Crystal, Space group, Case, Method, Remark, Result
KIrS2, P-3m1, -, DD-r2SCANH, -, calculated VBM–CBM gap 2.45 eV
Cd2BeS2Te, I-4m2, -, DFT (PBEsol), without LO-TO splitting, ω_max(Γ) 469 cm-1
ordered Mg0.5Zn0.5Se, P3m1, at 3 GPa, r2SCAN meta-GGA, -, ΔV/V_0 -4.681 %
SrPdH6, R-3m, -, DD-r2SCANH, -, calculated smallest direct gap 4.210 eV
Au2Zn3, R-3m, -, HSE06 hybrid DFT, -, calculated VBM–CBM gap 0.00 eV
Sn2OBr2, C2/m, -, r2SCAN+rVV10, -, density 4.664 g/cm3; mean nearest-neighbor separation 2.373 Å; lattice parameter a 10.71 Å; unit-cell edge length b 9.532 Å; cell length c 6.200 Å; conventional unit cell angle β 111.5 °
Nb4Au, Fmmm, -, DFT (PBEsol), -, average volume per atom 17.3 A^3/atom
BaFeSeO6, P312, -, r2SCAN+rVV10, -, ΔE_f -1.65 eV atom⁻¹
LaRhGe3, I4mm, -, DFT (PBEsol), -, lowest zone-center optical phonon frequency (negative if imaginary) 103.0 cm-1
Zr4Hf4SiGe3, I4mm, -, DFT-LDA, -, density of electronic states g(E) within roughly 0.4 eV on either side of the Fermi level 0.655 states/eV per atom
Rb2GeF2Cl4, I4/mmm, -, r2SCAN+D3(BJ)-ATM, -, average volume per atom 24.6 A^3/atom
Ta2VMnCo2, C2/m, -, DFT (PBEsol), -, average volume per atom 12.9 A^3/atom
Nb3Cu, Pm-3n, -, DFT (PBEsol), -, Poisson's ratio (Hill) 0.323; isotropic aggregate V_P 5.676 km s⁻¹; transverse elastic wave velocity in the polycrystal 2.903 km s⁻¹; Debye temperature (elastic) 382.8 K
Zr3Ga, Pm-3m, -, HISS, -, average volume per atom 20.6 A^3/atom
FeNi2Te4, C2/m, "(001) biaxial strain, ε = +1%", CHGNet 0.3.0 (machine-learned potential), -, average volume per atom 20.4 A^3/atom
TlGeSbI6, P312, -, DD-r2SCANH, -, calculated smallest direct gap 2.583 eV